Task: estimate the PW6B95-D3(BJ)//ωB97X-D3(BJ) result for the product complex of the gas-phase ligand exchange TiCpCl3 + AlH3 → TiHCpCl2 + AlH2Cl (singlet) (remark: not checked against measurements).
Answer: relative enthalpy at 298 K (vs. separated reactants) -137.2 kJ/mol